Simulation summary

monoclinic ZrO2, Sc_Zr, charge 0, spin 1/2, about C1 symmetry, nucleus: Zr with 7 O at 2.05 to 2.26 Å, 2.26 Å from the atom with the most spin; DD-PBE0 on HSE06 geometries (remark: a lower, rearranged state exists); e²qQ/h (⁹¹Zr): -29.6 MHz; net spin within the atom's Voronoi cell: -0.013 electrons
HfZrO4 (Pc), Ta on Hf's site next to interstitial H, polar orthorhombic phase, Hf and Zr in alternate (001) planes, charge -1, spin 1/2, about C1 symmetry, nucleus: Zr with 7 O at 2.03 to 2.27 Å, 3.42 Å from the atom with the most spin; DFT-HSE06 (remark: not checked against measurements); e²qQ/h (⁹¹Zr): 26.6 MHz; η: 0.71
zircon-type ZrSiO4, V_Si-V_O, charge -1, spin 1/2, about C1 symmetry, nucleus: Zr with 8 O at 2.00 to 2.40 Å, 2.15 Å from the atom with the most spin; DFT-HSE06 (remark: this charge is never the stable one); e²qQ/h (⁹¹Zr): 15.0 MHz; η: 0.29; net spin within the atom's Voronoi cell: -0.006 electrons; N_p↑ − N_p↓ in the atom's PAW sphere: 0.001 electrons; d-orbital spin population in the atom's PAW sphere: -0.006 electrons
alpha-Al2O3 (R-3c), Zr_Al-Mg_Al, charge -1, spin 1/2, about C1 symmetry, nucleus: Zr with 6 O at 1.97 to 2.21 Å, part of the defect and with the most spin; DFT-HSE06 (remark: not checked against measurements); e²qQ/h (⁹¹Zr): -44.9 MHz; η: 0.41
monoclinic HfO2 (P21/c), In on Hf's site next to Zr on Hf's site, charge 0, spin 1/2, about C1 symmetry, nucleus: Zr with 7 O at 2.02 to 2.27 Å, part of the defect, 3.87 Å from the atom with the most spin; PBEsol on HSE06 geometries; e²qQ/h (⁹¹Zr): -27.0 MHz; net spin within the atom's Voronoi cell: -0.001 electrons
quartz (SiO2) (P3221), Zr_Si-S_O, charge -1, spin 1/2, about C1 symmetry, nucleus: Zr with 3 O at 1.97 to 2.00 Å and 1 S at 2.47 Å, part of the defect and with the most spin; PBEsol on HSE06 geometries (remark: not checked against measurements); e²qQ/h (⁹¹Zr): -46.8 MHz
monoclinic Ga2O3, O_i-Zr_Ga, charge 0, spin 1/2, on the Ga site with 6 O at a mean 2.00 Å, about C1 symmetry, nucleus: Zr with 7 O at 2.05 to 2.24 Å, part of the defect, 2.08 Å from the atom with the most spin; DD-PBE0 on HSE06 geometries (remark: this charge is never the stable one); e²qQ/h (⁹¹Zr): -33.2 MHz; net spin within the atom's Voronoi cell: -0.015 electrons
2H-AlN, Zr_Al-O_N, charge -1, spin 1/2, about Cs symmetry, nucleus: Zr with 1 O at 2.11 Å and 4 N at 2.11 to 2.80 Å, part of the defect and with the most spin; r2SCAN on HSE06 geometries (remark: not checked against measurements); e²qQ/h (⁹¹Zr): 25.4 MHz